Compound  Symmetry  Case  Method  IP [eV]
Ba3In2Bi4  -  (010) film, about 7 Å thick (on the ordered crystal's own axes)  WC  3.45
TcP3  Pnma  (010) surface, 4.6 Å film  HSE06  4.55
GaZnAgS3  Cm  (010) surface, 7.6 Å film  LDA  6.06
CdMg2Te3  Cc  (010) surface, 6.8 Å film  r²SCAN+D3(BJ)-ATM  5.87